Relaxed structures from a DFT study of Ti substituting for Mo at the coincidence interface of tetragonal MoSi2(110) with Ti-terminated TiN(111)

They can include metastable forms and reference structures, such as a clean host or a free molecule. Learned potentials proposed many of the starting structures, and made any amorphous part.

A slab (Mo23N27Si48Ti37, net moment 5.3 μB), relaxed in r2SCAN with the first 30 atoms held:
135
Lattice="9.0347 0 0 4.4959 7.8367 0 0 0 33.79" pbc="T T F"
N 1.582 0.814 12.535
N 4.575 0.823 12.461
N 7.62 0.825 12.458
N 3.077 3.426 12.525
N 6.094 3.425 12.522
N 9.102 3.429 12.535
N 4.577 6.044 12.522
N 7.598 6.045 12.522
N 10.599 6.021 12.461
Ti 10.594 7.78 13.434
Ti 4.599 2.537 13.63
Ti 3.063 5.188 13.63
Ti 7.581 2.528 13.669
Ti 6.103 5.179 13.734
Ti 9.111 5.2 13.676
Ti 4.539 7.78 13.669
Ti 7.618 7.778 13.676
Ti 1.567 2.552 13.761
Si 3.794 1.313 15.881
Si 8.425 1.291 15.889
Si 6.064 2.585 15.906
Si 10.635 5.1 15.881
Si 3.833 6.436 15.906
Si 8.305 6.454 15.917
Mo 3.84 3.868 16.049
Mo 8.342 3.867 16.03
Mo 6.08 7.774 16.03
Mo 10.596 7.781 15.954
Si 1.594 2.567 16.229
Si 6.069 5.159 16.208
Ti 1.579 2.559 6.502
Ti 4.592 2.563 6.504
Ti 7.603 2.562 6.503
Ti 3.082 5.17 6.504
Ti 6.09 5.171 6.504
Ti 9.098 5.17 6.503
Ti 4.58 7.781 6.503
Ti 7.586 7.781 6.503
Ti 10.6 7.784 6.504
N 3.084 1.689 7.609
N 6.099 1.69 7.606
N 9.113 1.689 7.611
N 4.586 4.3 7.612
N 7.597 4.3 7.613
N 10.608 4.297 7.609
N 6.084 6.912 7.613
N 9.094 6.911 7.607
N 12.109 6.911 7.606
Ti 1.583 0.816 8.827
Ti 4.592 0.818 8.804
Ti 7.609 0.818 8.804
Ti 3.081 3.428 8.822
Ti 6.093 3.43 8.821
Ti 9.105 3.429 8.827
Ti 4.581 6.041 8.821
Ti 7.59 6.04 8.821
Ti 10.603 6.038 8.804
N 10.598 7.782 10.044
N 1.576 2.557 10.074
N 4.58 2.564 10.066
N 7.611 2.565 10.068
N 3.078 5.159 10.066
N 6.091 5.172 10.086
N 9.097 5.159 10.066
N 4.586 7.787 10.068
N 7.576 7.786 10.066
Ti 3.087 1.688 11.316
Ti 6.101 1.704 11.27
Ti 9.103 1.684 11.323
Ti 4.595 4.305 11.335
Ti 10.609 4.3 11.316
Ti 9.075 6.9 11.271
Ti 12.122 6.907 11.27
Ti 7.588 4.3 11.351
Ti 6.08 6.904 11.351
Si 2.71 0.593 18.234
Si 7.218 0.592 18.181
Mo 4.968 1.898 18.227
Si 7.224 3.21 18.235
Si 9.471 4.517 18.234
Mo 11.727 5.827 18.226
Si 4.953 7.131 18.235
Si 9.48 7.135 18.186
Mo 9.467 1.894 18.269
Si 2.727 3.224 18.305
Si 4.937 4.503 18.296
Mo 7.229 5.831 18.267
Si 3.854 1.252 20.504
Si 8.356 1.251 20.517
Si 1.559 2.547 20.522
Si 6.082 2.543 20.502
Mo 3.831 3.863 20.518
Mo 8.348 3.861 20.512
Si 6.102 5.178 20.526
Si 10.612 5.182 20.504
Si 3.807 6.472 20.502
Si 8.338 6.473 20.519
Mo 6.077 7.782 20.512
Mo 10.595 7.78 20.499
Si 2.703 0.589 22.775
Si 7.215 0.59 22.764
Mo 4.964 1.904 22.768
Mo 9.48 1.902 22.777
Si 2.71 3.213 22.774
Si 7.228 3.216 22.775
Si 4.955 4.513 22.785
Si 9.465 4.513 22.776
Mo 7.215 5.823 22.772
Mo 11.731 5.82 22.768
Si 4.96 7.131 22.775
Si 9.477 7.133 22.774
Si 8.367 1.257 25.044
Si 1.561 2.548 25.045
Mo 3.826 3.859 25.008
Mo 8.34 3.876 25.032
Mo 6.086 7.768 25.032
Mo 10.601 7.783 25.006
Si 3.854 1.259 25.055
Si 6.076 2.546 25.055
Si 6.115 5.186 25.076
Si 10.62 5.178 25.055
Si 3.807 6.465 25.055
Si 8.313 6.459 25.074
Mo 4.965 1.902 27.211
Mo 9.482 1.904 27.177
Si 4.935 4.5 27.209
Mo 11.732 5.822 27.211
Si 9.494 7.14 27.208
Si 2.655 0.638 27.305
Si 7.204 0.584 27.283
Si 2.726 3.223 27.284
Si 7.274 3.169 27.305
Si 9.484 4.449 27.304
Si 4.943 7.196 27.305
Ti 7.214 5.822 27.427

A slab (Mo23N27Si48Ti37, net moment 5.3 μB), relaxed in r2SCAN with the first 30 atoms held:
135
Lattice="9.0347 0 0 4.4959 7.8367 0 0 0 33.79" pbc="T T F"
N 1.582 0.814 12.535
N 4.575 0.823 12.461
N 7.62 0.825 12.458
N 3.077 3.426 12.525
N 6.094 3.425 12.522
N 9.102 3.429 12.535
N 4.577 6.044 12.522
N 7.598 6.045 12.522
N 10.599 6.021 12.461
Ti 10.594 7.78 13.434
Ti 4.599 2.537 13.63
Ti 3.063 5.188 13.63
Ti 7.581 2.528 13.669
Ti 6.103 5.179 13.734
Ti 9.111 5.2 13.676
Ti 4.539 7.78 13.669
Ti 7.618 7.778 13.676
Ti 1.567 2.552 13.761
Si 3.794 1.313 15.881
Si 8.425 1.291 15.889
Si 6.064 2.585 15.906
Si 10.635 5.1 15.881
Si 3.833 6.436 15.906
Si 8.305 6.454 15.917
Mo 3.84 3.868 16.049
Mo 8.342 3.867 16.03
Mo 6.08 7.774 16.03
Mo 10.596 7.781 15.954
Si 1.594 2.567 16.229
Si 6.069 5.159 16.208
Ti 1.579 2.559 6.502
Ti 4.592 2.563 6.504
Ti 7.602 2.562 6.503
Ti 3.082 5.17 6.504
Ti 6.09 5.171 6.505
Ti 9.098 5.17 6.503
Ti 4.58 7.781 6.503
Ti 7.586 7.782 6.503
Ti 10.6 7.784 6.504
N 3.084 1.689 7.61
N 6.098 1.69 7.606
N 9.113 1.689 7.611
N 4.586 4.3 7.612
N 7.597 4.3 7.613
N 10.608 4.297 7.61
N 6.084 6.912 7.613
N 9.094 6.911 7.607
N 12.109 6.911 7.606
Ti 1.583 0.817 8.828
Ti 4.592 0.819 8.804
Ti 7.609 0.819 8.805
Ti 3.081 3.429 8.823
Ti 6.093 3.43 8.821
Ti 9.105 3.43 8.828
Ti 4.581 6.041 8.821
Ti 7.59 6.041 8.822
Ti 10.603 6.038 8.804
N 10.598 7.782 10.045
N 1.576 2.557 10.074
N 4.58 2.564 10.066
N 7.611 2.565 10.067
N 3.078 5.159 10.066
N 6.091 5.172 10.086
N 9.097 5.159 10.066
N 4.586 7.787 10.067
N 7.576 7.786 10.066
Ti 3.087 1.688 11.317
Ti 6.101 1.704 11.27
Ti 9.104 1.684 11.323
Ti 4.595 4.306 11.336
Ti 10.609 4.3 11.317
Ti 9.075 6.901 11.271
Ti 12.122 6.906 11.27
Ti 7.588 4.3 11.351
Ti 6.08 6.905 11.351
Si 2.71 0.593 18.233
Si 7.219 0.592 18.182
Mo 4.968 1.896 18.225
Si 7.223 3.209 18.234
Si 9.472 4.517 18.233
Mo 11.726 5.828 18.225
Si 4.952 7.131 18.234
Si 9.48 7.135 18.187
Mo 9.467 1.894 18.269
Si 2.727 3.223 18.306
Si 4.937 4.504 18.297
Mo 7.229 5.831 18.265
Si 3.85 1.253 20.502
Si 8.357 1.251 20.522
Si 1.562 2.549 20.531
Si 6.084 2.546 20.499
Mo 3.83 3.863 20.516
Mo 8.347 3.863 20.507
Si 6.099 5.176 20.531
Si 10.611 5.179 20.502
Si 3.81 6.472 20.499
Si 8.338 6.473 20.519
Mo 6.078 7.78 20.507
Mo 10.596 7.781 20.508
Si 2.701 0.593 22.77
Si 7.219 0.593 22.779
Mo 4.962 1.909 22.767
Mo 9.476 1.9 22.766
Si 2.709 3.213 22.795
Si 7.228 3.215 22.77
Si 4.951 4.512 22.796
Si 9.468 4.51 22.77
Mo 7.219 5.825 22.766
Mo 11.733 5.816 22.768
Si 4.959 7.131 22.77
Si 9.476 7.132 22.778
Si 3.849 1.251 25.048
Si 6.086 2.546 25.049
Mo 8.347 3.862 25.01
Si 10.609 5.178 25.048
Si 3.811 6.474 25.049
Mo 6.078 7.781 25.01
Mo 10.595 7.781 25.022
Si 8.372 1.26 25.06
Si 1.575 2.556 25.067
Ti 3.83 3.862 25.07
Si 6.085 5.169 25.067
Si 8.323 6.465 25.059
Mo 4.957 1.916 27.193
Mo 9.469 1.896 27.216
Mo 7.226 5.829 27.216
Mo 11.737 5.809 27.193
Si 2.679 0.587 27.277
Si 7.194 0.578 27.321
Si 7.243 3.231 27.278
Si 9.451 4.494 27.277
Si 4.981 7.137 27.278
Si 9.501 7.147 27.321
Si 2.723 3.221 27.354
Si 4.937 4.504 27.354

A slab (Mo23N27Si48Ti37, net moment 5.3 μB), relaxed in r2SCAN with the first 30 atoms held:
135
Lattice="9.0347 0 0 4.4959 7.8367 0 0 0 33.79" pbc="T T F"
N 1.582 0.814 12.535
N 4.575 0.823 12.461
N 7.62 0.825 12.458
N 3.077 3.426 12.525
N 6.094 3.425 12.522
N 9.102 3.429 12.535
N 4.577 6.044 12.522
N 7.598 6.045 12.522
N 10.599 6.021 12.461
Ti 10.594 7.78 13.434
Ti 4.599 2.537 13.63
Ti 3.063 5.188 13.63
Ti 7.581 2.528 13.669
Ti 6.103 5.179 13.734
Ti 9.111 5.2 13.676
Ti 4.539 7.78 13.669
Ti 7.618 7.778 13.676
Ti 1.567 2.552 13.761
Si 3.794 1.313 15.881
Si 8.425 1.291 15.889
Si 6.064 2.585 15.906
Si 10.635 5.1 15.881
Si 3.833 6.436 15.906
Si 8.305 6.454 15.917
Mo 3.84 3.868 16.049
Mo 8.342 3.867 16.03
Mo 6.08 7.774 16.03
Mo 10.596 7.781 15.954
Si 1.594 2.567 16.229
Si 6.069 5.159 16.208
Ti 6.103 3.442 4.438
Ti 1.578 2.562 6.485
Ti 4.638 2.59 6.524
Ti 7.558 2.59 6.525
Ti 6.091 5.121 6.529
Ti 3.103 5.158 6.478
Ti 9.076 5.157 6.477
Ti 4.578 7.78 6.487
Ti 7.587 7.78 6.487
Ti 10.6 7.808 6.479
N 3.072 1.681 7.596
N 6.099 1.685 7.643
N 9.125 1.682 7.598
N 4.582 4.304 7.649
N 10.608 4.304 7.585
N 6.084 6.927 7.602
N 9.1 6.907 7.583
N 12.103 6.908 7.582
N 7.601 4.304 7.651
Ti 1.583 0.817 8.819
Ti 4.583 0.81 8.797
Ti 7.618 0.81 8.798
Ti 3.071 3.426 8.815
Ti 9.116 3.427 8.821
Ti 10.603 6.038 8.787
Ti 4.578 6.052 8.816
Ti 7.594 6.052 8.816
Ti 6.093 3.429 8.881
N 10.598 7.781 10.039
N 1.576 2.558 10.074
N 4.574 2.561 10.071
N 7.617 2.562 10.073
N 3.076 5.16 10.06
N 6.091 5.178 10.092
N 9.099 5.16 10.06
N 4.586 7.787 10.067
N 7.576 7.786 10.066
Ti 3.09 1.689 11.309
Ti 6.101 1.7 11.272
Ti 9.1 1.685 11.316
Ti 4.592 4.307 11.339
Ti 10.609 4.302 11.314
Ti 6.08 6.902 11.345
Ti 9.077 6.899 11.269
Ti 12.12 6.905 11.268
Ti 7.591 4.302 11.355
Si 2.709 0.593 18.235
Si 7.218 0.592 18.183
Mo 4.967 1.898 18.226
Si 7.224 3.21 18.236
Si 9.471 4.517 18.235
Mo 11.727 5.827 18.226
Si 4.953 7.131 18.236
Si 9.48 7.135 18.186
Mo 9.466 1.894 18.266
Si 2.727 3.224 18.307
Si 4.937 4.504 18.296
Mo 7.229 5.831 18.264
Si 3.854 1.252 20.502
Si 8.357 1.252 20.521
Si 1.558 2.546 20.527
Si 6.082 2.543 20.499
Mo 3.832 3.864 20.521
Mo 8.35 3.858 20.507
Si 6.104 5.18 20.528
Si 10.612 5.182 20.502
Si 3.807 6.473 20.499
Si 8.335 6.472 20.521
Mo 6.075 7.785 20.507
Mo 10.594 7.78 20.502
Si 2.704 0.587 22.768
Si 7.21 0.588 22.77
Mo 4.964 1.905 22.766
Mo 9.48 1.902 22.786
Si 2.714 3.216 22.78
Si 7.226 3.219 22.768
Si 4.96 4.517 22.8
Si 9.463 4.516 22.768
Mo 7.215 5.823 22.759
Mo 11.731 5.821 22.766
Si 4.962 7.129 22.767
Si 9.471 7.13 22.788
Si 3.851 1.258 25.041
Si 6.079 2.548 25.042
Mo 3.85 3.874 25.03
Mo 8.345 3.866 25.011
Si 10.616 5.176 25.041
Si 3.809 6.468 25.042
Mo 6.08 7.778 25.011
Mo 10.576 7.769 25.028
Si 8.364 1.256 25.062
Si 1.564 2.55 25.063
Si 6.132 5.196 25.108
Si 8.296 6.449 25.105
Si 2.675 0.606 27.248
Mo 4.965 1.903 27.192
Mo 9.482 1.903 27.196
Si 7.254 3.201 27.248
Si 9.465 4.482 27.248
Mo 11.73 5.822 27.192
Si 4.96 7.162 27.248
Si 7.183 0.572 27.314
Si 2.746 3.235 27.315
Si 4.933 4.501 27.294
Si 9.493 7.142 27.293

A slab (Mo23N27Si48Ti37, net moment 0.8 μB), relaxed in r2SCAN with the first 30 atoms held:
135
Lattice="9.0347 0 0 4.4959 7.8367 0 0 0 33.79" pbc="T T F"
N 1.582 0.814 12.535
N 4.575 0.823 12.461
N 7.62 0.825 12.458
N 3.077 3.426 12.525
N 6.094 3.425 12.522
N 9.102 3.429 12.535
N 4.577 6.044 12.522
N 7.598 6.045 12.522
N 10.599 6.021 12.461
Ti 10.594 7.78 13.434
Ti 4.599 2.537 13.63
Ti 3.063 5.188 13.63
Ti 7.581 2.528 13.669
Ti 6.103 5.179 13.734
Ti 9.111 5.2 13.676
Ti 4.539 7.78 13.669
Ti 7.618 7.778 13.676
Ti 1.567 2.552 13.761
Si 3.794 1.313 15.881
Si 8.425 1.291 15.889
Si 6.064 2.585 15.906
Si 10.635 5.1 15.881
Si 3.833 6.436 15.906
Si 8.305 6.454 15.917
Mo 3.84 3.868 16.049
Mo 8.342 3.867 16.03
Mo 6.08 7.774 16.03
Mo 10.596 7.781 15.954
Si 1.594 2.567 16.229
Si 6.069 5.159 16.208
Ti 6.104 3.474 4.437
Ti 1.578 2.562 6.489
Ti 4.634 2.588 6.529
Ti 7.56 2.589 6.529
Ti 6.091 5.124 6.537
Ti 3.11 5.154 6.471
Ti 9.069 5.153 6.47
Ti 4.579 7.78 6.491
Ti 7.586 7.781 6.491
Ti 10.599 7.814 6.474
N 3.072 1.682 7.596
N 6.099 1.685 7.643
N 9.125 1.683 7.598
N 10.608 4.304 7.583
N 6.084 6.928 7.602
N 9.1 6.907 7.58
N 12.103 6.908 7.579
N 4.582 4.303 7.651
N 7.601 4.303 7.653
Ti 1.583 0.818 8.822
Ti 4.584 0.813 8.799
Ti 7.617 0.812 8.8
Ti 3.072 3.425 8.817
Ti 9.113 3.426 8.823
Ti 10.603 6.038 8.78
Ti 4.579 6.051 8.818
Ti 7.593 6.051 8.819
Ti 6.093 3.429 8.876
N 10.598 7.779 10.037
N 1.576 2.557 10.075
N 4.574 2.561 10.071
N 7.617 2.563 10.073
N 3.075 5.161 10.058
N 6.091 5.178 10.092
N 9.1 5.161 10.059
N 4.586 7.787 10.068
N 7.576 7.786 10.066
Ti 3.089 1.689 11.312
Ti 6.101 1.7 11.272
Ti 9.101 1.684 11.318
Ti 4.592 4.307 11.339
Ti 10.609 4.302 11.312
Ti 6.08 6.903 11.347
Ti 9.077 6.899 11.267
Ti 12.12 6.905 11.266
Ti 7.591 4.302 11.355
Si 2.709 0.594 18.235
Si 7.218 0.592 18.183
Mo 4.967 1.898 18.226
Si 7.224 3.21 18.236
Si 9.471 4.517 18.235
Mo 11.727 5.827 18.226
Si 4.953 7.132 18.236
Si 9.48 7.135 18.186
Mo 9.466 1.894 18.266
Si 2.727 3.224 18.307
Si 4.937 4.504 18.296
Mo 7.229 5.831 18.264
Si 3.854 1.253 20.502
Si 8.357 1.253 20.522
Si 1.558 2.547 20.527
Si 6.083 2.544 20.499
Mo 3.832 3.865 20.521
Mo 8.35 3.859 20.507
Si 6.105 5.181 20.528
Si 10.612 5.183 20.502
Si 3.807 6.474 20.499
Si 8.335 6.473 20.52
Mo 6.076 7.786 20.507
Mo 10.595 7.781 20.501
Si 2.705 0.588 22.768
Si 7.211 0.589 22.769
Mo 4.965 1.905 22.766
Mo 9.481 1.903 22.786
Si 2.715 3.217 22.779
Si 7.227 3.22 22.768
Si 4.961 4.518 22.799
Si 9.464 4.517 22.769
Mo 7.216 5.824 22.759
Mo 11.732 5.822 22.766
Si 4.963 7.13 22.767
Si 9.472 7.131 22.788
Si 3.852 1.259 25.041
Si 6.081 2.549 25.041
Mo 3.852 3.875 25.03
Mo 8.347 3.867 25.012
Si 10.617 5.177 25.041
Si 3.811 6.468 25.041
Mo 6.081 7.778 25.012
Mo 10.577 7.77 25.028
Si 8.365 1.257 25.062
Si 1.565 2.551 25.064
Si 6.133 5.197 25.108
Si 8.297 6.45 25.106
Si 2.676 0.606 27.248
Mo 4.966 1.903 27.191
Mo 9.483 1.904 27.196
Si 7.255 3.202 27.248
Si 9.466 4.483 27.248
Mo 11.732 5.822 27.191
Si 4.962 7.163 27.248
Si 7.184 0.572 27.314
Si 2.748 3.235 27.315
Si 4.934 4.501 27.295
Si 9.495 7.142 27.294
